Computed values

formula	symmetry	functional	result
Ga2Y3N5	R3m	MACE-MPA-0 (machine-learned potential)	lowest optical phonon at the zone centre (negative if imaginary) 31.80 cm⁻¹
InGa4AlAs6	P3m1	PET-MAD-S 1.6 (machine-learned potential)	lowest optical phonon at the zone centre (negative if imaginary) 34.44 cm⁻¹; mean lattice thermal conductivity at 300 K 20.05 W/(m K); lattice thermal conductivity across the c axis at 300 K 23.40 W/(m K); lattice thermal conductivity along the c axis at 300 K 13.35 W/(m K); mean lattice thermal conductivity at 300 K with a single isotope of each element 20.34 W/(m K)